First-principles data

| Crystal | Symmetry | Functional | Result |
|---|---|---|---|
| Bi2NiO4 | P4/ncc | r2SCAN meta-GGA | bulk modulus 72 GPa |
| CuGa₁₅As₁₅I | Cm | r²SCANh | average volume per atom 23.0 Å³/atom |
| AcAsS | C2/m | r2SCAN meta-GGA | bulk modulus 67 GPa |
| SmTiO₂N(010) slab | Pmn2₁ | the study of adsorption in HSE06 (starting from r²SCAN's structures) | HSE06 adsorption energy of CO -0.81 eV |
| lanthanum selenide La₁₇Se₂₄ | I4̄ | r2SCAN meta-GGA | density ρ 6.24 g/cc; energy above the convex hull of competing phases 14 meV atom⁻¹; E_coh per atom 5.43 eV per atom; electronic density of states at the Fermi level N(EF) 0.67 per eV per atom |
| Sr₃SiN₃ | R3̄ | r2SCAN meta-GGA | heat of formation -1.05 eV per atom |
| zirconium cadmium boride Zr₅Cd₂B₈ | P3̄m1 | r2SCAN meta-GGA | Wulff-shape surface energy Σγ_hkl A_hkl/ΣA_hkl 1.68 J/m2; relative area of the most exposed facet family in the Wulff construction 54 %; ECS flatness 2.5; Wulff shape elongation 1; sphericity of the equilibrium crystal shape 0.79; nanoparticle formation energy (size 5 nm) -0.668 eV per atom |
| Al₇As₅Se₃(100) slab | Pmc2₁ | r²SCAN+rVV10 | surface energy σ 0.70 J/m2 |
| iron gallium silicide FeGaSi | Pmmm | r²SCAN+rVV10 | modulus of elasticity in shear 83 GPa; Young modulus 204 GPa |
| Na₂Si₆O₁₃ | Aea2 | r2SCAN meta-GGA | average volume per atom 14.2 Å³/atom |
| Gd2Pd2O7 | P21 | r2SCAN meta-GGA | calculated smallest direct band-gap energy Eg,dir 0.40 eV |
| YAsTe | Pnma | HSE06 hybrid DFT | calculated bandgap 0.58 eV |